| compound | space group | case | theory | remark | smallest-magnitude principal ⁹Be hyperfine value [MHz] | principal ⁹Be hyperfine coupling of middle magnitude [MHz] | principal ⁹Be hyperfine coupling largest in magnitude [MHz] |
|---|---|---|---|---|---|---|---|
| 4H-silicon carbide | - | beryllium incorporated on the carbon sublattice, 4H polytype, charge -1, spin 1/2, on the quasi-cubic site of C, about Cs symmetry, nucleus: Be with 4 Si at 1.97 to 2.02 Å, part of the defect and with the most spin | HSE | - | -0.04 | -0.72 | -17.1 |
| alpha-gallium nitride | - | phosphorus incorporated on the nitrogen sublattice next to an interstitial beryllium atom, charge +1, spin 1/2, about Cs symmetry, nucleus: Be with 2 N at 1.73 Å, 1 P at 2.09 Å and 5 Ga at 2.23 to 2.42 Å, part of the defect and with the most spin | HSE | this charge is never the stable one | -70 | -70 | -83.9 |
| wurtzite aluminum nitride | P63mc | beryllium incorporated on the aluminum sublattice next to beryllium incorporated on the aluminum sublattice, charge -1, spin 1/2, about Cs symmetry, nucleus: Be with 4 N at 1.77 to 1.84 Å, part of the defect, 1.77 Å from the atom with the most spin | HSE | - | 2.20 | 5.01 | 5.63 |